* InGaAl2N4 (I-4), +2.4% uniaxial strain along [100]: optB86b-vdW elastic strain energy 3.291 meV per atom, σ_uniaxial (tensile > 0) 3.869 GPa
* ZnSe (P63mc), keeping the ZnS lattice: MACE-MPA-0 (machine-learned potential) arithmetic mean of the Voigt and Reuss shear moduli 19.79 GPa, Hill-averaged Young's modulus 56.05 GPa, elastic tensor component C11 137.0 GPa, elastic tensor component C12 104.9 GPa, elastic tensor component C13 85.25 GPa, elastic tensor component C33 176.7 GPa [experimental value: unstrained ZnSe (F-43m): shear modulus = 29 GPa (polycrystal, 298 K), Young's modulus = 67 GPa (polycrystal, standard CVD)]
* Fe2PBr (R-3m), under 9 GPa pressure: WC (remark: doubtful) N(E) within ~0.2 eV of EF 0.453 states/eV per atom, spin polarization P close to the Fermi level -50.19 %
* Au5Ag6Al3 (P3m1): SevenNet-0 (machine-learned potential) bulk modulus B 98 GPa